When BaPd2As2 (C2/m) (at 3 GPa) is calculated with LAK (remark: doubtful), the density of electronic states g(E) within roughly 0.2 eV on either side of the Fermi level is 0.401 states/eV per atom.
We ran LDA on ScYCs₂Se₄ (P-3m1) and found that its directionally averaged hole effective mass (harmonic mean) is 0.506 m_e.
We ran PET-OMat-S (machine-learned potential) on Ga₂AlFe₃Gd₃ (Amm2) and found that its enthalpy of formation is -0.21 eV atom⁻¹.
We ran PBEsol on InAlPt₂Ta₂ (P-4m2) and found that its effective mass of electrons is 0.19 m_e.